[DFT (r2SCAN)] zinc-blende gallium phosphide in No. 216, H-O pair (H(i)–O(P)), ground-state configuration in each charge state (remark: not checked against measurements): transition level (0/+2) above E_v = 0.25 eV, d(E_T − E_V)/dp, +2/0 level = -53 meV/GPa, pressure derivative of the (+2/0) level depth below the conduction-band minimum = 33 meV/GPa
[hybrid DFT (HSE06)] monoclinic gallium oxide, Te incorporated on the O sublattice, on O bonded to 3 Ga at 1.91 Å on average, magnetization 1 μB per cell at charge +5 and 0 μB per cell at charge +4 (remark: it has rearranged away from the named sites; one charge is never the lowest (negative U); the same atoms are lower as another defect; an unsure charge correction): transition level (+4/+5) above E_v = 1.08 eV, transition level (+4/+5) below E_c = 3.13 eV
[hybrid DFT (HSE06)] C in Fd-3m, vacancy of C next to interstitial H, in its lowest form at each charge: donor level (0/+1) above E_v = 0.56 eV, d(E_T − E_V)/dp, +1/0 level = 1 meV/GPa, pressure derivative of the (+1/0) level depth below the conduction-band minimum = 4 meV/GPa
[DD-RSH-CAM] zinc-blende boron phosphide, W incorporated on the B sublattice (remark: spin-orbit coupling matters here, and is left out; less sure for a partly filled d or f shell): donor level (0/+1) above E_v = 0.84 eV, donor level (0/+1) below E_c = 1.11 eV, acceptor level (-1/0) above E_v = 1.46 eV, acceptor level (-1/0) below E_c = 0.49 eV
[hybrid DFT (HSE06)] Cl on Se's site in free-standing monolayer SnSe (puckered) (remark: the defect holds the carrier little better than the perfect sheet does; the same atoms are lower as another defect; such values missed their lab check): double acceptor level (-2/-1) above E_v = 1.72 eV, double acceptor level (-2/-1) below E_c = -0.12 eV, absolute (-1/-2) transition level (vacuum level = 0) = -3.05 eV
[hybrid DFT (HSE06)] hexagonal lanthanum oxide, vacancy-N pair (V(O)–N(O)), ground-state configuration in each charge state (remark: not checked against measurements): acceptor level (-1/0) above E_v = 4.32 eV, d(E_T − E_V)/dp, 0/-1 level = 25 meV/GPa, pressure derivative of the (0/-1) level depth below the conduction-band minimum = -20 meV/GPa
[DFT (r2SCAN)] 3C-silicon carbide, interstitial C, ground-state configuration in each charge state (remark: the spin is unsure; not checked against measurements): donor level (0/+1) above E_v = 1.29 eV, d(E_T − E_V)/dp, +1/0 level = 7 meV/GPa, pressure derivative of the (+1/0) level depth below the conduction-band minimum = -10 meV/GPa
[DFT (r2SCAN)] InGaZnO4 (IGZO) in No. 10, Se incorporated on the O sublattice, no cation disorder, lowest-energy defect geometry at each charge (remark: its two charges lie on unlike sites or axes; not checked against measurements): transition level (0/+2) above E_v = 0.30 eV, d(E_T − E_V)/dp, +2/0 level = -11 meV/GPa, pressure derivative of the (+2/0) level depth below the conduction-band minimum = 31 meV/GPa
[hybrid DFT (HSE06)] cubic aluminum arsenide, vacancy-vacancy pair (V(As)–V(Al)), ground-state configuration in each charge state (remark: not checked against measurements): transition level (-2/0) above E_v = 1.19 eV, d(E_T − E_V)/dp, 0/-2 level = -84 meV/GPa, pressure derivative of the (0/-2) level depth below the conduction-band minimum = 63 meV/GPa
[r²SCAN with HSE06 band edges] tetragonal zirconia, Ce incorporated on the Zr sublattice (remark: less sure for a partly filled d or f shell; the carriers may be the host's own; a charge may not be stable; the host's gap may be too narrow; not checked against measurements): transition level (0/+2) above E_v = 1.15 eV, transition level (0/+2) below E_c = 4.56 eV
[rev-vdW-DF2] vacancy of Te beside a vacancy of Te across the layer in free-standing monolayer 2H-MoTe2 (remark: such values missed their lab check): acceptor level (-1/0) above E_v = 1.06 eV, acceptor level (-1/0) below E_c = 0.05 eV, absolute (0/-1) transition level (vacuum level = 0) = -4.02 eV, double acceptor level (-2/-1) above E_v = 1.52 eV, double acceptor level (-2/-1) below E_c = -0.41 eV, absolute (-1/-2) transition level (vacuum level = 0) = -3.56 eV
[dielectric-dependent range-separated hybrid r²SCAN] substitutional defect Sb_Se in an unsupported 2H-WSe2 sheet one monolayer thick (remark: such values missed their lab check): donor level (0/+1) above E_v = 0.12 eV, donor level (0/+1) below E_c = 2.45 eV, absolute (+1/0) transition level (vacuum level = 0) = -5.64 eV, acceptor level (-1/0) above E_v = 0.96 eV, acceptor level (-1/0) below E_c = 1.62 eV, absolute (0/-1) transition level (vacuum level = 0) = -4.81 eV
[hybrid DFT (HSE06)] a-In-Ga-O (In:Ga = 1:1) containing an O_i defect, peroxide dumbbell when relaxed at charge 0, O–Ga 2.00 Å and O–In 2.16 Å at one end, O–In 2.22/2.34/2.53 Å at the other (remark: a learned potential made the glass; not checked against measurements, and a related check on crystals missed; one site in one model): transition level (-2/0) above E_v = 1.86 eV
[G₀W₀@r²SCAN + r²SCAN relaxation energies] CuAu-ordered GaAlAs2, Pb incorporated on the Ga sublattice, ordered phase of the alloy (remark: spin-orbit coupling matters here, and is left out; not converged with the cell's size; not checked against measurements): donor level (0/+1) above E_v = 1.38 eV, acceptor level (-1/0) above E_v = 1.77 eV
[dielectric-dependent range-separated hybrid r²SCAN] free-standing 1T-HfSe2 monolayer with one Hf atom replaced by vanadium (remark: such values missed their lab check): double acceptor level (-2/-1) above E_v = 1.61 eV, double acceptor level (-2/-1) below E_c = 0.44 eV, absolute (-1/-2) transition level (vacuum level = 0) = -4.88 eV
[r²SCAN with HSE06 band edges + a hydrogenic model with r²SCAN's band mass] tetragonal BaTiO3 in P4mm, interstitial Si (remark: the perfect host is probably unstable at 0 K; a lower state may be missing; the host's gap is unsure): donor level (0/+1) above E_v = 3.31 eV, donor level (0/+1) below E_c = 0.00 eV
[r²SCAN with HSE06 band edges] α-AlF3 in R-3c, interstitial Ta (remark: a lower state may be missing; spin-orbit coupling matters here, and is left out; less sure for a partly filled d or f shell; the host's gap may be too narrow): donor level (0/+1) above E_v = 8.24 eV, donor level (0/+1) below E_c = 2.28 eV
[G₀W₀@r²SCAN + r²SCAN+rVV10 relaxation energies] In4AsP3 in No. 215, H interstitial defect, ordered phase of the alloy (remark: a charge may not be stable; a lower state may be missing; not converged with the cell's size; not checked against measurements): transition level (-1/+1) above E_v = 1.11 eV
[hybrid DFT (HSE06)] zinc-blende GeSi in No. 216, Pd incorporated on the Si sublattice (remark: less sure for a partly filled d or f shell): acceptor level (-1/0) above E_v = 0.76 eV, acceptor level (-1/0) below E_c = 0.33 eV
[r²SCAN+rVV10 with HSE06 band edges] zinc-blende GaSb in F-43m, N on Sb's site (remark: an unsure finite-size correction; spin-orbit coupling matters here, and is left out; a charge may not be stable): double acceptor level (-2/-1) above E_v = 0.66 eV, double acceptor level (-2/-1) below E_c = 0.22 eV
[hybrid DFT (HSE06)] HfZrO4 in P-1, As on Hf's site, an ordered alloy (remark: the host's gap may be too narrow; this method missed its lab check): transition level (-1/+1) above E_v = 2.36 eV, transition level (-1/+1) below E_c = 3.09 eV
[DD-RSH-CAM + a hydrogenic model with r²SCAN's band mass] In3AlAs4 in No. 215, Na interstitial defect, ordered phase of the alloy (remark: a lower state may be missing; spin-orbit coupling matters here, and is left out; this method missed its lab check): donor level (0/+1) above E_v = 1.15 eV, donor level (0/+1) below E_c = 0.00 eV
[r²SCAN with HSE06 band edges] Pb2ZrTiO6 in R3m, interstitial F (remark: a lower state may be missing; the guest may have taken a host atom's site; the host's gap is unsure; the carriers probably lie mostly on the host's atoms): transition level (-1/+1) above E_v = 1.33 eV, transition level (-1/+1) below E_c = 2.55 eV
[hybrid DFT (HSE06)] monoclinic As2Se3 in P21/c, Mg on As's site, on the 4e site with 3 Se neighbours at a mean 2.42 Å (remark: not checked against measurements): transition level (-1/+1) above E_v = 0.68 eV, transition level (-1/+1) below E_c = 1.37 eV